With PBEsol, we obtain for the (110) surface of IrInO4 (I41md) (9.3 Å film) (remark: doubtful: the gap is so narrow that the bands may be crossed or inverted) a computed band gap Eg of 0.02 eV.